First-principles data

orthorhombic RhMoP (space group Pnma) by r2SCAN meta-GGA => ΔH_f -0.64 eV atom⁻¹
rhombohedral U3Na5O12 (space group R-3), treated as non-magnetic by r2SCAN meta-GGA => ΔH_f -2.73 eV atom⁻¹
Ni3SnSbS2 (space group R-3m) by r2SCAN meta-GGA => ρ 6.97 g/cc, decomposition energy (negative if stable) 55 meV atom⁻¹, cohesive energy 4.00 eV atom⁻¹, Fermi-level density of states 0.30 per eV per atom
CrAs2O7 (space group P-1) by r²SCAN+U => ρ 3.95 g/cc